Calculated properties

Q: What does r²SCAN give for a (1-10)-oriented surface of triclinic TiSnF6 (P1)?
A: The surface formation energy is 0.3 J m-2.

Q: What does r²SCAN give for a (110)-oriented surface of orthorhombic ZnGaAlO4 (Imma)?
A: The surface formation energy is 1.5 J m-2.

Task: estimate the r2SCAN+rVV10 result for the (100) surface of KSbSeS (Cc) (remark: may be polar).
Answer: surface formation energy 0.3 J m-2

Q: What does r2SCAN+rVV10 give for a (116)-oriented surface of tetragonal LiGa2SbTe2 (I-4m2)?
A: The surface formation energy is 0.5 J m-2.

Q: What does r²SCAN give for the (001) surface of Mg3Mo5Rh4 (P4/mmm)?
A: The surface formation energy is 1.6 J m-2.

Q: What does r²SCAN give for a (001)-oriented surface of orthorhombic HfSnO4 (P2_12_12)?
A: The surface formation energy is 1.5 J m-2.

Q: What does r²SCAN give for a (112)-oriented surface of tetragonal PbP (I4mm) (remark: perhaps lowered by a distortion)?
A: The surface formation energy is 0.3 J m-2.

Task: estimate the r²SCAN result for a (102)-oriented surface of tetragonal ordered In0.25Al0.75As (I-42m).
Answer: surface formation energy 0.8 J m-2